DFT results

Q: What does SCAN give for Cs₂NaTaTe₂Se₂ in No. 5?
A: The energy of formation is -1.06 eV/atom.

Task: estimate the PET-OMAD-S (machine-learned potential) result for SnZn4Te2Se3 in Cm.
Answer: energy of formation -0.44 eV/atom

Q: What does DFT-LDA give for KLi2Sb in R-3m?
A: The energy of formation is -0.62 eV/atom.

Task: estimate the DFT-LDA result for Ag₂AuIn in No. 123.
Answer: energy of formation -0.12 eV/atom

Q: What does HSE06 hybrid DFT give for Sc2InY2N5 in I4mm?
A: The energy of formation is -1.45 eV/atom.

Task: estimate the r2SCAN meta-GGA result for Sn₅Si₃ in No. 8.
Answer: energy of formation 0.14 eV/atom

Q: What does PET-OMAD-S (machine-learned potential) give for KCdP in No. 187?
A: The energy of formation is -0.33 eV/atom.

Task: estimate the r2SCAN meta-GGA result for Ru4C2SSe in P-6m2.
Answer: energy of formation 0.26 eV/atom